First-principles data

Compound & System & Functional & Remark & Result \\
\hline
interstitial H atom in the vicinity of the a-HfO$_{2}$/a-SiO$_{2}$ interface & distance to interface 2 = 0.4 Å, in a-SiO$_{2}$, CN(O) = 1 at q = +1, CN(Si) = 1 at q = -1, E$_{F}$ - E$_{VBM}$(a-HfO$_{2}$) = 0, μ referenced to H$_{2}$ molecules & HISS & one site in one model; the H stays a proton, with its electrons on the stack's own atoms; not checked against measurements & formation energy (charge 0) 1.85 eV \\
H_i near the pseudomorphic Si$_{0.75}$Ge$_{0.25}$/Si(001) interface & 4.1 Å into the Si0.75Ge0.25 from interface 1, bonded to 1 Ge + 1 Si at charge +1, bonded to 1 Si at charge -1, Fermi level at the VBM of Si0.75Ge0.25, against H2 molecules & HISS & one site in one model; not checked against measurements & formation energy (charge +1) 0.96 eV; formation energy (charge 0) 1.85 eV; formation energy (charge -1) 2.37 eV \\
SiCl2SiCl3 adsorbed on Si-terminated NiSi2(111) & - & RPBE//rev-vdW-DF2 & the same calculation in rev-vdW-DF2 missed its lab check & formation energy (against HCl(g), SiH4(g) and H2(g)) -3.41 eV \\
adsorbed CH$_{2}$CCH on β-phase Mo$_{2}$N(001) with a mixed Mo–N termination & - & rev-vdW-DF2 & this method missed its lab check & formation energy (against CH4(g) and H2(g)) 2.18 eV \\
AlH(CH$_{3}$)$_{2}$F* on Al-terminated Al$_{3}$Ta(110) & - & RPBE//rev-vdW-DF2 & the same calculation in rev-vdW-DF2 missed its lab check & formation energy (against Al(s), CH4(g), HF(g) and H2(g)) -1.05 eV \\
interstitially incorporated H$_{2}$ molecule in underdense amorphous InGaZnO$_{4}$ (density 5.53 g cm⁻³) & E$_{F}$ at the conduction band minimum, H$_{2}$ gas reservoir, average for sites adjoining voids & HSE06 & a learned potential made the glass; not checked against measurements & formation energy (charge 0, where H2 stays whole) 0.05 eV \\
chlorine-on-oxygen substitutional defect in amorphous indium-gallium-zinc oxide (In:Ga:Zn molar ratio of 4:1:1) & O site originally coordinated by Ga (2.07 Å) and three In (2.18, 2.19, 2.20 Å), E$_{F}$ at the CBM, referenced to ½Cl$_{2}$ and ½O$_{2}$ & DD-PBE0 & a learned potential made the glass; not checked against measurements; one site in one model & formation energy (charge +1) 2.58 eV \\
Al(EtCp)(CH3) adsorbed on Al/Ni-terminated NiAl(110) & - & RPBE//rev-vdW-DF2 & the same calculation in rev-vdW-DF2 missed its lab check & formation energy (against Al(s), CH4(g) and H2(g)) 8.52 eV \\
CH$_{3}$C* on Al-terminated Al$_{3}$Ti(110) & - & RPBE//rev-vdW-DF2 & the same calculation in rev-vdW-DF2 missed its lab check & formation energy (against CH4(g) and H2(g)) 2.59 eV \\
CH2CCH adsorbed on Si/Ti-terminated C54-TiSi2(131) (axes a < b < c) & - & rev-vdW-DF2 & this method missed its lab check & formation energy (against CH4(g) and H2(g)) 2.44 eV \\
SiHOH adsorbed on the (110) facet of tetragonal-phase MoSi$_{2}$ terminated by molybdenum and silicon & - & r2SCAN+rVV10//rev-vdW-DF2 & the same calculation in rev-vdW-DF2 missed its lab check & formation energy (against H2O(g), SiH4(g) and H2(g)) -1.87 eV \\
SiCl3 adsorbed on Mo(321) & - & optB88-vdW//rev-vdW-DF2 & the same calculation in rev-vdW-DF2 missed its lab check; some starts fell apart, so it may be short-lived & formation energy (against HCl(g), SiH4(g) and H2(g)) -3.92 eV \\
O vacancy near the interfaces of HfO$_{2}$ over SiO$_{2}$ on Si(110) & 2.5 Å into the amorphous SiO2 from interface 1, the upper (110) face of Si against SiO2, at a site bonded to 2 Si, Fermi level at the VBM of Si, against O2 molecules & r²SCAN & one site in one model; not converged with the cell's size; not checked against measurements & formation energy (charge +2) 5.69 eV; formation energy (charge +1) 6.69 eV \\
Cl on O's site in amorphous In-Ga-Zn oxide (In:Ga:Zn = 3:1:1) & at an O site originally bonded to Ga at 1.83 Å, In at 2.07 Å, In at 2.20 Å, Fermi level at the conduction band minimum, against ½Cl2 and ½O2 & r²SCAN & a learned potential made the glass; not checked against measurements; one site in one model & formation energy (charge +1) 1.46 eV \\
O vacancy in the vicinity of the a-SiO$_{2}$/a-Al$_{2}$O$_{3}$ interface & 5.2 Å inside amorphous Al$_{2}$O$_{3}$ from interface 1, site with 4 bonds to Al, E$_{F}$ set at E$_{V}$ of amorphous Al$_{2}$O$_{3}$, exchange with O$_{2}$ molecules & HSE06 & one site in one model; not converged with the cell's size; not checked against measurements & formation energy (charge -2) 16.87 eV \\
Cl_O defect in a-In-Zn-O (In/Zn = 1/1) & mean over sites, E$_{F}$ = E$_{CBM}$, vs. ½Cl$_{2}$ and ½O$_{2}$ & HSE06 (relaxed in HSE06) & a learned potential made the glass; not checked against measurements; some sites trap no further electrons & formation energy (charge +1) 1.26 eV \\